With PET-OMAD-S (machine-learned potential), we obtain for Zr3InN2 (P63/mmc) a shear modulus (Hill average) of 89.73 GPa, a Young's modulus (Hill average) of 225.0 GPa, an elastic constant C11 of 273.1 GPa, an elastic constant C12 of 85.03 GPa, an elastic constant C13 of 100.6 GPa and an elastic constant C33 of 250.8 GPa.
With r²SCAN+rVV10, we obtain for TiNiCuAl (P-3m1) a density of states within about 0.2 eV of the Fermi level of 0.473 states/eV per atom.
With PET-OMat-S (machine-learned potential), we obtain for Nb7Ni6 μ phase a volume of 15 Å³/atom.
With DFT (r2SCAN), we obtain for monoclinic AgSn2InTe4 (P2/m) (ε_biax = +3% in the (100) plane) a lattice constant a of 7.306 Å, a lattice constant b of 4.526 Å, a lattice constant c of 7.813 Å, a density of 6.668 g/cm³, a mean distance to the nearest neighbour of 3.086 Å and a shortest distance from In to its first shell of neighbours of 3.073 Å.